KAgCdTe<sub>2</sub> (Pnma), temperature: 300; Boltzmann equation in PET-MAD, on a structure that the potential relaxed and DFT didn't; mean frequency-normalised phonon linewidth at 300 K from MLIP-based Boltzmann transport: 8.44 %
RbNaW<sub>6</sub>Br<sub>3</sub>Cl<sub>11</sub> (R3), temperature: 300; Boltzmann equation in PET-OMat, on a structure that the potential relaxed and DFT didn't; mean frequency-normalised phonon linewidth at 300 K from MLIP-based Boltzmann transport: 13.36 %
CsNiO<sub>2</sub> (C2/m), temperature: 300; Boltzmann equation in PET-OMat, on a structure that the potential relaxed and DFT didn't; mean frequency-normalised phonon linewidth at 300 K from MLIP-based Boltzmann transport: 7.40 %; relative weight of the Wigner coherence term in κ<sub>lat</sub> at 300 K (BTE with an ML interatomic potential): 7.67 %; MLIP-BTE ratio of four-phonon to total scattering for heat-conducting modes at T = 300 K: 17.4 %; phonon mean free path at 50% cumulative lattice thermal conductivity at 300 K (BTE, machine-learning potential): 6.0 nm
Cu<sub>2</sub>MoO<sub>4</sub> (I-42d), temperature: 300; Boltzmann equation in PET-MAD, on a structure that the potential relaxed and DFT didn't; mean frequency-normalised phonon linewidth at 300 K from MLIP-based Boltzmann transport: 27.85 %
Ba<sub>3</sub>Fe<sub>3</sub>TaSi<sub>2</sub>O<sub>14</sub> (P321), temperature: 300; Boltzmann equation in PET-OMat, on a structure that the potential relaxed and DFT didn't; mean frequency-normalised phonon linewidth at 300 K from MLIP-based Boltzmann transport: 3.67 %; relative weight of the Wigner coherence term in κ<sub>lat</sub> at 300 K (BTE with an ML interatomic potential): 25.72 %; MLIP-BTE ratio of four-phonon to total scattering for heat-conducting modes at T = 300 K: 6.9 %; phonon mean free path at 50% cumulative lattice thermal conductivity at 300 K (BTE, machine-learning potential): 18.3 nm
KNaCuAsS<sub>4</sub> (I-4), temperature: 300; Boltzmann equation in PET-MAD, on a structure that the potential relaxed and DFT didn't; mean frequency-normalised phonon linewidth at 300 K from MLIP-based Boltzmann transport: 9.45 %
HfO (P-62m), temperature: 300; Boltzmann equation in PET-MAD, on a structure that the potential relaxed and DFT didn't; mean frequency-normalised phonon linewidth at 300 K from MLIP-based Boltzmann transport: 0.38 %; relative weight of the Wigner coherence term in κ<sub>lat</sub> at 300 K (BTE with an ML interatomic potential): 0.58 %; MLIP-BTE ratio of four-phonon to total scattering for heat-conducting modes at T = 300 K: 18.4 %; phonon mean free path at 50% cumulative lattice thermal conductivity at 300 K (BTE, machine-learning potential): 88.3 nm
CsAg2YCdTe4 (Pnma), temperature: 300; Boltzmann equation in PET-MAD, on a structure that the potential relaxed and DFT didn't; mean frequency-normalised phonon linewidth at 300 K from MLIP-based Boltzmann transport: 18.40 %
Cs2NaScBr6 (Fm-3m), temperature: 300; Boltzmann equation in PET-MAD, on a structure that the potential relaxed and DFT didn't; mean frequency-normalised phonon linewidth at 300 K from MLIP-based Boltzmann transport: 15.80 %
Mg<sub>4</sub>NiO<sub>5</sub> (R-3m), temperature: 300; Boltzmann equation in PET-OMat, on a structure that the potential relaxed and DFT didn't; mean frequency-normalised phonon linewidth at 300 K from MLIP-based Boltzmann transport: 1.04 %; relative weight of the Wigner coherence term in κ<sub>lat</sub> at 300 K (BTE with an ML interatomic potential): 3.46 %; MLIP-BTE ratio of four-phonon to total scattering for heat-conducting modes at T = 300 K: 8.5 %; phonon mean free path at 50% cumulative lattice thermal conductivity at 300 K (BTE, machine-learning potential): 17.4 nm
LaIrO<sub>3</sub> (R-3c), temperature: 300; Boltzmann equation in PET-MAD, on a structure that the potential relaxed and DFT didn't; mean frequency-normalised phonon linewidth at 300 K from MLIP-based Boltzmann transport: 36.65 %
Li<sub>3</sub>HSe (Pm-3m), temperature: 300, grain: 20; Boltzmann equation in PET-MAD, on a structure that the potential relaxed and DFT didn't; mean frequency-normalised phonon linewidth at 300 K from MLIP-based Boltzmann transport: 14.68 %
CuPdO<sub>2</sub> (I4<sub>1</sub>22), temperature: 300; Boltzmann equation in PET-OMat, on a structure that the potential relaxed and DFT didn't; mean frequency-normalised phonon linewidth at 300 K from MLIP-based Boltzmann transport: 0.91 %; relative weight of the Wigner coherence term in κ<sub>lat</sub> at 300 K (BTE with an ML interatomic potential): 1.02 %; MLIP-BTE ratio of four-phonon to total scattering for heat-conducting modes at T = 300 K: 11.1 %; phonon mean free path at 50% cumulative lattice thermal conductivity at 300 K (BTE, machine-learning potential): 105.3 nm
LiCuCl<sub>4</sub> (P2<sub>1</sub>/c), temperature: 300; Boltzmann equation in PET-MAD, on a structure that the potential relaxed and DFT didn't; mean frequency-normalised phonon linewidth at 300 K from MLIP-based Boltzmann transport: 11.13 %
Tl<sub>2</sub>AgLaTe<sub>3</sub> (P6<sub>3</sub>/mmc), temperature: 300; Boltzmann equation in PET-MAD, on a structure that the potential relaxed and DFT didn't; mean frequency-normalised phonon linewidth at 300 K from MLIP-based Boltzmann transport: 14.10 %
K<sub>3</sub>CuO<sub>2</sub> (P4<sub>1</sub>2<sub>1</sub>2), temperature: 300; Boltzmann equation in PET-MAD, on a structure that the potential relaxed and DFT didn't; mean frequency-normalised phonon linewidth at 300 K from MLIP-based Boltzmann transport: 11.48 %